At the GFN1-xTB (tight binding) level, trigonal Si2CGe [No. 156] ((0001) biaxial strain, ε = +3%) shows a density of states within about 0.2 eV of the Fermi level of 0.166 states/eV per atom, a mean Fermi velocity of 2.604 10⁵ m/s, an energy relative to the unstrained cell of 17.52 meV/atom and a mean in-plane stress, positive in tension of 5.025 GPa. According to LDA, hexagonal Mo3Co3Ge2Si [No. 174] has a density of states within about 0.2 eV of the Fermi level of 1.281 states/eV per atom. In experiments on Fe0.5Ni0.5 (alloy, Fm-3m), the ordered moment is 2.6 μB (for Fe, neutron diffraction and magnetometry). At the LAK level, rhombohedral NiFe [No. 166] shows a density of states within about 0.2 eV of the Fermi level of 0.915 states/eV per atom, a mean Fermi velocity of 3.685 10⁵ m/s, a spin polarisation near the Fermi level of -73.34 % and a largest spin moment on one atom of 2.966 μB. At the PBE level, trigonal ordered Ta0.5Nb0.5SeTe [No. 156] shows a density of states within about 0.2 eV of the Fermi level of 0.931 states/eV per atom. At the rev-vdW-DF2 level, monoclinic HfPtSe4 [No. 12] shows a density of states within about 0.2 eV of the Fermi level of 0.137 states/eV per atom. At the r2SCAN+rVV10 level, SrNbO3 [Imma] (on the lattice of SrZrO3) shows a density of states within about 0.2 eV of the Fermi level of 0.280 states/eV per atom. According to PBE, tetragonal Fe2Co2N [No. 123] ((001) biaxial strain, ε = +1.6%) has a density of states within about 0.2 eV of the Fermi level of 0.911 states/eV per atom, a spin polarisation near the Fermi level of -57.56 %, a largest spin moment on one atom of 2.299 μB, an energy relative to the unstrained cell of 6.117 meV/atom and a mean in-plane stress, positive in tension of 5.672 GPa. According to PBEsol, tetragonal AgNi [No. 123] (-1.2% strain applied along the [001] axis) has a density of states within about 0.2 eV of the Fermi level of 1.418 states/eV per atom, a mean Fermi velocity of 2.590 10⁵ m/s, a spin polarisation near the Fermi level of -58.25 %, a largest spin moment on one atom of 0.299 μB, an energy relative to the unstrained cell of 0.441 meV/atom and a uniaxial stress, positive in tension of -0.784 GPa. At the rev-vdW-DF2 level, rhombohedral TiTe2 [No. 160] (remark: doubtful) shows a density of states within about 0.2 eV of the Fermi level of 0.538 states/eV per atom. According to PBEsol, a sheet of MoSnSe4 (on the lattice of VSnSe4) has a density of states within about 0.2 eV of the Fermi level of 0.656 states/eV per atom. At the r2SCAN level, orthorhombic TaMo [No. 65] shows a density of states within about 0.2 eV of the Fermi level of 0.709 states/eV per atom and a mean Fermi velocity of 6.628 10⁵ m/s. At the PBEsol level, Mo2O3S3 [C2/m] shows a density of states within about 0.2 eV of the Fermi level of 0.340 states/eV per atom. At the PBE level, C15 ScAl2 [Fd-3m] shows a density of states within about 0.2 eV of the Fermi level of 0.602 states/eV per atom. At the LDA level, TiVGe2 [Pmmm] shows a density of states within about 0.2 eV of the Fermi level of 0.727 states/eV per atom and a mean Fermi velocity of 3.716 10⁵ m/s. According to PBE, trigonal TiWN [No. 156] (-3% strain applied along the [0001] axis) has a density of states within about 0.2 eV of the Fermi level of 0.383 states/eV per atom, a mean Fermi velocity of 5.336 10⁵ m/s, an energy relative to the unstrained cell of 12.18 meV/atom and a uniaxial stress, positive in tension of -10.67 GPa. According to PBEsol, famatinite-type Cu3SbSe4 (+3% biaxial (001) strain at constant perpendicular cell length) has a density of states within about 0.2 eV of the Fermi level of 0.392 states/eV per atom, an energy relative to the unstrained cell of 16.93 meV/atom and a mean in-plane stress, positive in tension of 3.866 GPa.